Computed values

a-HfO2 with a surface OH coverage of 6.7 per nm², reaction Hf(NMe2)4 → HfC8H24N4(H)* (in which the surface's O-H bond parts, with what it took from the surface in brackets; Hf(NMe2)4 = tetrakis(dimethylamido)hafnium) at a full inhibitor layer of pinacolborane (bound by HBpin + H* → BC6H12O2* + H2; 3.3 per nm²), supercell area 1.19 nm², p_gas = 10 Pa; transition-state theory on r2SCAN+rVV10 (remark: not checked against measurements; a higher saddle may lie on the way; one patch of a glass that a learned potential made; the product can fall back, so it assumes a further step that takes 1 s; with estimated vibrations); log10 of the net rate per site in s⁻¹ at 150 °C, ignoring competing reactions -38.0; log10 of the net rate per site in s⁻¹ at 250 °C, ignoring competing reactions -34.7; log10 of the net rate per site in s⁻¹ at 350 °C, ignoring competing reactions -32.5
a-SiO2 with a surface OH coverage of 4.1 per nm², reaction O-[C3H9Si]* + Mo(MeCp)(CO)2(NO) → O-Mo(CO)2(NO)* + [C3H9Si]MeCp (Mo(MeCp)(CO)2(NO) = dicarbonyl(methylcyclopentadienyl)(nitrosyl)molybdenum) at a full inhibitor layer of (dimethylamino)trimethylsilane (bound by SiMe3(NMe2) + H* → SiC3H9* + C2H7N; 2.8 per nm²), supercell area 1.45 nm², p_gas = 10 Pa; transition-state theory on ωB97M-V//r2SCAN+rVV10 (remark: not checked against measurements; from a constrained structure, not a true saddle; one patch of a glass that a learned potential made; the final products' energy is unknown; the slab has a lower form; with estimated vibrations); log10 of the net rate per site in s⁻¹ at 150 °C, ignoring competing reactions -43.9; log10 of the net rate per site in s⁻¹ at 250 °C, ignoring competing reactions -35.7; log10 of the net rate per site in s⁻¹ at 350 °C, ignoring competing reactions -30.2
bare (110) face of tungsten, reaction [C4H9S]* + Mo(MeCp)(CO)2(NO) → MeCp* + [C4H9S]Mo(CO)2(NO) (Mo(MeCp)(CO)2(NO) = dicarbonyl(methylcyclopentadienyl)(nitrosyl)molybdenum) at a full inhibitor layer of butanethiol (bound by BuSH → C4H9S* + ½ H2; 6.1 per nm²), supercell area 1.48 nm², p_gas = 10 Pa; transition-state theory on r2SCAN+rVV10 (remark: not checked against measurements; a structure isn't fully relaxed; an inhibitor lifts off the surface, over an unknown barrier; from a constrained structure, not a true saddle; includes a rearrangement of the surface; other bonds change too; the final products' energy is unknown; the top may be a constrained point on the way into the layer; with estimated vibrations); log10 of the net rate per site in s⁻¹ at 150 °C, ignoring competing reactions -57.0; log10 of the net rate per site in s⁻¹ at 250 °C, ignoring competing reactions -47.1; log10 of the net rate per site in s⁻¹ at 350 °C, ignoring competing reactions -40.3
bare TiN(100), reaction Ir(acac)3 → IrC5H7O2* + C5H7O2* + C5H7O2* (in which further bonds part too; Ir(acac)3 = tris(acetylacetonato)iridium), 1.78 nm² cell, gas at 10 Pa; transition-state theory on r2SCAN+rVV10 (remark: this method missed its lab check on sticking probabilities; a structure isn't fully relaxed; other bonds change too; the adsorbed molecule has a nearly broken bond); log10 of the net rate per site in s⁻¹ at 150 °C, ignoring competing reactions 4.1; log10 of the net rate per site in s⁻¹ at 250 °C, ignoring competing reactions 4.0; log10 of the net rate per site in s⁻¹ at 350 °C, ignoring competing reactions 4.0; log10 of the net rate per site in s⁻¹ at 450 °C, ignoring competing reactions 3.9